DFT (r2SCAN) gives an YGa6 contact to AlGaN2(10-10) an interface energy of 1.16 J/m².